DFT results

- TaCpN adsorbed on N-terminated ε-TaN(10-11): rev-vdW-DF2 Ta-N bond length within the adsorbate 2.07 Å